r²SCAN+rVV10 predicts that AlN with dual cation substitution by Mg (8.33%) and Hf (8.33%) in the layered-hexagonal (h-BN-type) phase, layers held planar (in-plane lattice fixed to that of wurtzite (0001) at -1% biaxial strain, one Al₄₀Mg₄Hf₄N₄₈ special quasirandom structure) has an effective coordination number around N of 3.4 and a mean bond distance of N to its bonded neighbours of 1.832 Å.
r²SCAN+rVV10 gives zincblende Al₀.₆₇Sc₀.₃₃N with 4.17% of the cations replaced by Si and 4.17% of the anions by C (fully relaxed, single Al₃₀Sc₁₆Si₂C₂N₄₆ SQS) an effective coordination number around N of 3.8, a mean bond distance of N to its bonded neighbours of 1.946 Å, an effective coordination number around C of 3.8 and a mean bond distance of C to its bonded neighbours of 1.930 Å.
r²SCAN+rVV10 gives AlN with dual cation substitution by Sr (4.17%) and Si (4.17%) in the layered-hexagonal (h-BN-type) phase, layers held planar (fully relaxed, single Al₄₄Sr₂Si₂N₄₈ SQS) an effective coordination number around N of 4.4 and a mean bond distance of N to its bonded neighbours of 1.945 Å.
r²SCAN+rVV10 predicts that cubic rocksalt (B1) AlN with boron and gadolinium substituting 4.17% and 4.17% of the cations, respectively (fully relaxed, single Al₄₄B₂Gd₂N₄₈ SQS) has an effective coordination number around N of 5.2 and a mean bond distance of N to its bonded neighbours of 1.972 Å.
r²SCAN+rVV10 predicts that layered hexagonal (held flat) Al0.75Sc0.25N with Zr on 6.25% of the cation sites and compensating vacancies on 2.08% of the cation sites (clamped to the wurtzite phase's (0001) plane at 0% biaxial strain, one quasi-random Al32Sc12Zr3N48 cell) has an effective coordination number around N of 3.6 and a mean bond distance of N to its bonded neighbours of 1.912 Å.
r²SCAN+rVV10 gives layered hexagonal (held flat) AlN with Mg on 12.5% of the cation sites and W on 4.17% of the cation sites (stress-free, one quasi-random Al40Mg6W2N48 cell) an effective coordination number around N of 4.5 and a mean bond distance of N to its bonded neighbours of 1.959 Å.